Computed values

Crystal; Symmetry; Method; Remark; Result
HgNi; Pm-3m, cubic; DFT-PBE; without LO-TO splitting; highest zone-center phonon 169 cm⁻¹
CdO4Sc2; Fd-3m, cubic; DFT (r2SCAN); -; formation energy -3.1 eV per atom